- trigonal CaBNO<sub>5</sub> [P3<sub>1</sub>21, No. 152]: mTASK hole mass (harmonic mean over directions) 1.412 m_e
- cubic MgZn<sub>3</sub>Se<sub>4</sub> [P-43m, No. 215]: GGA-PBEsol hole mass (harmonic mean over directions) 0.275 m_e, shear modulus (Hill average) 23.85 GPa, Young's modulus (Hill average) 63.25 GPa, elastic constant C11 80.25 GPa, elastic constant C12 50.68 GPa
- monoclinic Ag<sub>2</sub>ZnGa<sub>2</sub>S<sub>5</sub> [Cm, No. 8], -1% biaxial strain in the (001) plane: GGA-PBEsol (remark: doubtful) hole mass (harmonic mean over directions) 0.715 m_e
- Li9BiSb2 [Immm], +1.5% biaxial strain in the (001) plane: GLLB-SC hole mass (harmonic mean over directions) 0.283 m_e
- monoclinic cesium uranyl chloride [C2/m, No. 12]: r2SCAN+D4 (remark: doubtful) hole mass (harmonic mean over directions) 6.452 m_e
- TeO3 [R-3c]: SG4 hole mass (harmonic mean over directions) 2.803 m_e
- trigonal zirconium tungstate [P-3m1, No. 164]: r2SCAN+D3(BJ) (remark: doubtful: it relaxed to a cell whose proportions differ from the given one's by over 8%) hole mass (harmonic mean over directions) 3.027 m_e
- monoclinic Mo<sub>3</sub>SSe<sub>5</sub> [Cm, No. 8]: rev-vdW-DF2 hole mass (harmonic mean over directions) 0.944 m_e
- tetragonal Rb<sub>2</sub>SnBr<sub>2</sub>I<sub>2</sub> [I4/mmm, No. 139], on the lattice of Rb2GeBr2I2: GGA-PBEsol hole mass (harmonic mean over directions) 0.050 m_e, shear modulus (Hill average) 6.30 GPa, Young's modulus (Hill average) 17.44 GPa, elastic constant C11 68.39 GPa, elastic constant C12 10.85 GPa
- ScGe3O6H3 [R3m]: SCAN (remark: doubtful) hole mass (harmonic mean over directions) 4.264 m_e
- rhombohedral Zn<sub>3</sub>InAlS<sub>6</sub> [R3, No. 146]: r²SCAN hole mass (harmonic mean over directions) 0.725 m_e
- monoclinic C<sub>6</sub>H<sub>7</sub>NO<sub>3</sub> [P2<sub>1</sub>/m, No. 11], at 6 GPa: LDA hole mass (harmonic mean over directions) 1.769 m_e
- monoclinic Sc<sub>2</sub>Te<sub>2</sub>ClBr [Cm, No. 8]: LDA hole mass (harmonic mean over directions) 0.706 m_e
- trigonal Cd<sub>7</sub>ZnS<sub>6</sub>Se<sub>2</sub> [P3m1, No. 156]: GGA-PBEsol hole mass (harmonic mean over directions) 0.367 m_e
- In2AlPAs2 [P3m1], at 3 GPa: SCAN hole mass (harmonic mean over directions) 0.180 m_e
- carbon dioxide-III [Cmce, No. 64], at 6 GPa: PBEsol+D3 hole mass (harmonic mean over directions) 1.984 m_e
- kyanite (Al<sub>2</sub>SiO<sub>5</sub>) [P-1, No. 2], -2.4% uniaxial strain along [100]: GGA-PBEsol hole mass (harmonic mean over directions) 2.563 m_e, energy relative to the unstrained cell 5.862 meV/atom, uniaxial stress, positive in tension -8.348 GPa
- C16H4Br4N4 [P-1], +3.6% biaxial strain in the (100) plane: vdW-DF2 hole mass (harmonic mean over directions) 2.381 m_e
- rhombohedral LiCa<sub>2</sub>AgCl<sub>6</sub> [R3, No. 146], at 1.5 GPa: vdW-DF hole mass (harmonic mean over directions) 3.352 m_e
- trigonal Ca<sub>2</sub>I<sub>3</sub>Br [P-3m1, No. 164]: LDA hole mass (harmonic mean over directions) 0.561 m_e
- rhombohedral Ba<sub>2</sub>BiTaO<sub>6</sub> [R-3, No. 148]: GGA-PBEsol (remark: doubtful) hole mass (harmonic mean over directions) 0.412 m_e
- rhombohedral InPF<sub>6</sub> [R-3, No. 148]: AM05 hole mass (harmonic mean over directions) 2.957 m_e
- triclinic C<sub>14</sub>H<sub>8</sub>Fe<sub>2</sub>N<sub>6</sub>O<sub>4</sub>S<sub>4</sub> [P-1, No. 2], at 2 GPa: rVV10 hole mass (harmonic mean over directions) 2.432 m_e, largest spin moment on one atom 1.016 μB
- monoclinic Sr<sub>2</sub>BiSbO<sub>4</sub>BrCl [Pm, No. 6]: r²SCAN hole mass (harmonic mean over directions) 1.502 m_e
- Pb4H6Cl10Si4 [P-1], -1.2% uniaxial strain along [100]: LDA (remark: doubtful) hole mass (harmonic mean over directions) 4.635 m_e
- Cs4TaV3N8 [P-4m2]: r²SCAN (remark: doubtful) hole mass (harmonic mean over directions) 0.343 m_e
- triclinic C<sub>12</sub>H<sub>14</sub>N<sub>4</sub>O<sub>6</sub>Hg [P-1, No. 2], on the lattice of C12H14N4O6Zn: r2SCAN+D3(BJ) (remark: doubtful) hole mass (harmonic mean over directions) 3.623 m_e
- rhombohedral SrBi<sub>2</sub>SnO<sub>6</sub> [R3, No. 146], -1.6% biaxial strain in the (10-10) plane: r²SCAN (remark: doubtful) hole mass (harmonic mean over directions) 4.790 m_e
- rhombohedral Cs<sub>4</sub>RbCuSb<sub>2</sub> [R-3m, No. 166], +2% uniaxial strain along [1-100]: HSE (remark: doubtful) hole mass (harmonic mean over directions) 0.897 m_e
- chalcopyrite AgGaS2 [I-42d], -1.6% biaxial strain in the (110) plane: r²SCAN hole mass (harmonic mean over directions) 0.557 m_e, mean in-plane stress, positive in tension -1.702 GPa
- SrO [Pm-3m], at 20 GPa: TASK hole mass (harmonic mean over directions) 0.721 m_e
- monoclinic GaAl<sub>4</sub>BP<sub>6</sub> [Cm, No. 8], +3% uniaxial strain along [010], other dimensions held: r²SCAN hole mass (harmonic mean over directions) 0.403 m_e, energy relative to the unstrained cell 8.593 meV/atom, uniaxial stress, positive in tension 4.760 GPa